DFT-PBEsol run on SbNb₂VO₁₀ (Pm) (remark: doubtful: it includes the strain energy of another functional's geometry) finished: formation energy from the elements = -2.16 eV per atom
DFT-PBEsol run on ordered Ge₀.₅Si₀.₅O₂ (I-4) finished: formation energy from the elements = -2.28 eV per atom